crystal  symmetry  case  method  surface energy γ [J/m^2]
Os3Th4  I-43d  (321)-oriented surface  r2SCAN meta-GGA  1.3